DFT results

crystal	space group	system	method	E_f [eV atom⁻¹]
Cd₂AsI	P3m1, No. 156	nanosheet, 1 layer	PBE+D3(BJ)	-0.19